First-principles data

Cs4BeGa3Ti3O12(AsO4) [P1], neutral O vacancy, O-rich
functional: r2SCAN meta-GGA
formation energy E_f: 2.29 eV

chalcopyrite-ordered InGaAs2, neutral vacancy on the Ga sublattice (V_Ga), Ga-rich
functional: r2SCAN+rVV10
formation energy E_f: 3.58 eV

orthorhombic Rb2AgVSe4 [Fddd, no. 70], neutral vacancy on the Ag sublattice (v_Ag), Ag-rich
functional: r2SCAN+rVV10
formation energy E_f: 1.23 eV

orthorhombic MgInSbTe [Pca2_1, no. 29], neutral vacancy on the Te sublattice (V_Te), Te-rich
functional: r2SCAN+rVV10
formation energy E_f: 3.42 eV